{"compound": "NiAs-type MoN", "space_group": "P6_3/mmc, #194", "system": "+1% uniaxial deformation along [0001]", "method": "DFT-PBEsol", "⟨ε⊥⟩ [%]": -0.307}